Simulation summary

Crystal & Space group & System & Functional & Remark & Result \\
\hline
CuIn₂Bi & R3m & P = 1.5 GPa & r²SCAN & - & change in cell volume -2.567 % \\
Cd₅Hg₂Te₇ & R3m & biaxial ε∥ = +3%, (0001) plane & GGA-PBEsol & doubtful: the gap is so narrow that the bands may be crossed or inverted & computed Eg (direct) 0.144 eV \\
CaAuCdGe₂ & I4̄m2 & - & GGA-PBEsol & - & DOS near EF (about ±0.2 eV) 0.206 states/eV per atom \\
SmIn₂O₄Cl & P4/mmm & constrained to the SmBi₂O₄Cl lattice & SOGGA & - & net magnetization 0.61 μB/atom \\